First-principles data

Sc$_2$H$_3$As$_3$O$_9$ (Pnma) by DD-RSH-CAM with spin-orbit coupling => calculated DD-RSH-CAM minimum direct gap minus fundamental gap 0.00 eV
WSi (P213), (110) surface, slab: large by r2SCAN meta-GGA => adsorption energy E$_{ads}$ of F at the r2SCAN level -1.364 eV
Ca2Rh3Zn (R-3m), (0001) surface by RPBE (remark: on (0001), next to Ca and Rh) => RPBE energy barrier for N$_2$ dissociation from the molecularly adsorbed state 1.28 eV, dissociative adsorption barrier of gas-phase N$_2$ (RPBE) 0.72 eV, dissociative chemisorption energy of N$_2$ with fragments on neighbouring sites at the RPBE level 0.32 eV, RPBE transition-state energy for N$_2$ dissociation 0.722 eV
Cs$_6$MgTe$_4$ (P6$_3$mc) by DD-RSH-CAM with spin-orbit coupling => calculated DD-RSH-CAM minimum direct gap minus fundamental gap 0.00 eV
La$_2$RuIn$_8$ (P4/mmm) by r2SCAN+rVV10 => volume 24.8 A^3/atom
Cs$_3$OCl (Pnma) by the study of doping limits (r2SCAN+rVV10, against HSE06's band edges) => n-type Fermi-level pinning position below the conduction band edge 0.07 eV
thortveitite-type Ca$_2$As$_2$O$_7$ (C2/m) by r2SCAN meta-GGA => D$_{calc}$ 3.59 g/cc, energy relative to competing phases 11 meV atom⁻¹, E$_{coh}$ per atom 4.94 eV/atom
SmAgO$_2$ (R$\bar{3}$m) by r2SCAN meta-GGA => formation enthalpy -2.38 eV/atom
FeB-type TiSi by r2SCAN meta-GGA => D$_{calc}$ 4.28 g/cc, energy relative to competing phases -45 meV atom⁻¹, E$_{coh}$ per atom 5.46 eV/atom, N(E$_F$) 0.24 per eV per atom [measured: density 4.21 g/cm³ (X-ray)]
tetragonal double perovskite Ba$_2$YTaO$_6$ by r2SCAN meta-GGA => D$_{calc}$ 7.05 g/cc, energy relative to competing phases -85 meV atom⁻¹, E$_{coh}$ per atom 6.80 eV/atom
LiYB (Cmcm) by r2SCAN meta-GGA => formation enthalpy -0.29 eV/atom
K$_2$HgGeTe$_4$ (I$\bar{4}$2m) by r2SCAN meta-GGA => magnetic moment 0.00 μB per atom